V2MoSi in P42/mmc, neutral Si vacancy, 32-atom cell by DFT-PBEsol (remark: doubtful: the average over energy may be far from the value at the Fermi level itself, and can even change the other way) → DOS within ~0.4 eV of E$_{F}$ 0.956 states/eV per atom
cubic Ba$_{2}$MgSbO$_{6}$ in #225 by HSE03 → DOS within ~0.4 eV of E$_{F}$ 0.602 states/eV per atom
orthorhombic IrNi$_{3}$Ge$_{2}$ in #26, neutral Ni vacancy (VNi) (4-fold site), 24-atom cell by DFT-PBEsol → DOS within ~0.4 eV of E$_{F}$ 0.460 states/eV per atom
tetragonal CrFe$_{2}$Al in #123, neutral Al vacancy (VAl), 32-atom cell by DFT-r2SCAN (remark: doubtful: the cells may be in different spin or electronic states, so their differences needn't come from the stated change) → DOS within ~0.4 eV of E$_{F}$ 0.826 states/eV per atom, spin polarization near the Fermi level -7.63 %, cell spin magnetic moment 2.249 μ_B, largest atomic spin magnetic moment 2.305 μ_B
orthorhombic Ba$_{2}$PtPd$_{3}$Ga$_{4}$ in #21, Cd on the Pd site (CdPd) (5-fold site), 1 in 9 by DFT-PBEsol → DOS within ~0.4 eV of E$_{F}$ 0.525 states/eV per atom
tetragonal Ir$_{3}$RhAl$_{4}$ in #139, Ge on the Al site (GeAl), 1 in 16 by SG4 → DOS within ~0.4 eV of E$_{F}$ 0.411 states/eV per atom
monoclinic V$_{3}$Mo$_{5}$N$_{8}$ in #10, neutral N vacancy (Vac$_{N}$) (site 3 of 4), 32-atom cell by DFT-HSE06 → DOS within ~0.4 eV of E$_{F}$ 0.293 states/eV per atom
rock-salt cadmium oxide, Na on the Cd site (NaCd), 12.5% Na by WC+SOC → DOS within ~0.4 eV of E$_{F}$ 0.542 states/eV per atom
SrCa3Cu4 in P3m1, Ni substituting for Cu (site 2 of 4), 1 in 16 by DFT-HSE06 → DOS within ~0.4 eV of E$_{F}$ 0.502 states/eV per atom
W2Mo7Pt3 in Pm by DFT-r2SCAN → DOS within ~0.4 eV of E$_{F}$ 0.789 states/eV per atom
UPd2Al3 in P6/mmm, neutral U vacancy, 36-atom cell by BEEF-vdW (remark: not the ground state) → DOS within ~0.4 eV of E$_{F}$ 0.927 states/eV per atom, spin polarization near the Fermi level 46.24 %, cell spin magnetic moment 12.7 μ_B, largest atomic spin magnetic moment 2.381 μ_B
tetragonal MgLaPt in #129, Au on the Pt site (AuPt), 1 in 8 by TM → DOS within ~0.4 eV of E$_{F}$ 0.722 states/eV per atom